DFT results

monoclinic LiMg2ScS4 (P2/m, No. 10) / r2SCAN / energy above hull 35 meV/atom / cohesive energy 4.42 eV/atom / density 2.69 g/cm³